DFT results

At the r2SCAN-D4//ωB97X-D3(BJ) level, the gas-phase dissociative ionization e⁻ + BMe2(O2CH) → BMe2 + O2CH⁺ (rearranged) + 2 e⁻ (remark: not checked against measurements) shows an Eth (thermochemical, 0 K) of 13.05 eV.

At the PBE0-D3(BJ)//ωB97X-D3(BJ) level, the gas-phase dissociative ionization e⁻ + GeMeBr → GeMe + Br⁺ + 2 e⁻ (remark: not checked against measurements) shows an Eth (thermochemical, 0 K) of 15.35 eV.